First-principles data

Y4GeO8 (Pnma, #62), Y_i by hybrid DFT (HSE06) → transition level above valence band (+3/+1) 2.61 eV, transition level below conduction band (+3/+1) 2.40 eV
TlYI4 (C2/m, #12) by r2SCAN+rVV10 → computed least direct gap 2.23 eV, computed band gap with spin-orbit coupling 1.85 eV
LaNiBN (P4/nmm, #129), palladium dissolved at low concentration by DFT (r2SCAN) (remark: it replaces Ni; with a chemical potential of -0.26 eV for the replaced atom) → heat of solution from its element -0.49 eV
Pr2AlGe6 (C2/m), (001) surface, ending in 4 Ge over Al by DFT (r2SCAN) → surface energy 0.95 J/m²
Ru0.733Rh0.267Al (Pm-3m), random alloy by DFT (r2SCAN) → mean nearest neighbour distances (Ru–Al) 2.58 Å, mean nearest neighbour distances (Rh–Al) 2.59 Å
MoS0.733Te1.267 (P63/mmc, #194), disordered solid solution by r2SCAN+rVV10 → volume 23.4 Å³ per atom
GeAsSe (C2/m, #12), P_Se by r2SCAN+rVV10 with HSE06 band edges → emission width at 300 K (hole capture at charge -1) 0.21 eV
Ag2CuP4O12 (C2/c, #15), (001)-oriented surface, O-terminated, with O and P beneath, from the bulk band edges by hybrid DFT (HSE06) → electron affinity 5.41 eV
BaMg2O3 (Immm, #71), (001)-oriented surface, Mg-terminated, with O beneath and, on the other side, BaO-terminated, with Mg beneath by DFT (r2SCAN) → mean surface energy 0.93 J/m², filled surface states above valence top 0.23 eV, mean tensile surface stress averaged over directions 1.9 N/m
Tb3InS6 (Pnnm), (100) surface, ending in S over half a plane of Tb, TbS and 2 S by DFT (r2SCAN) → surface energy 0.58 J/m²
Ca2Co12P7 (P-6, #174), neutral V_Co, site 3j at 0.09 0.39 0, Co-rich by DFT (r2SCAN) → formation energy 0.95 eV
zinc-blende Si0.5Ge0.5, H_i–V_Ge center, an ordered alloy by hybrid DFT (HSE06) (remark: v_Ge–H_i(0) can rearrange into a lower defect; v_Ge(0) can rearrange into a lower defect) → binding energy (positive if they attract) (Fermi level at the valence band's top) 1.77 eV, binding energy (positive if they attract) (between neutral defects) 2.57 eV